First-principles data

According to PBEsol, SnW3O8 (space group Immm) (remark: doubtful: the cell and its end members may not have kept one structure) has a ΔH_mix relative to SnO2 (P42/mnm) and WO2 (P42/mnm) of 104.8 meV atom⁻¹.